First-principles data

Calculations on Pt3Hg5 [Cmmm] with HSE06 hybrid DFT (remark: doubtful: it includes the strain energy of another functional's geometry) yield a formation energy of -0.02 eV per atom.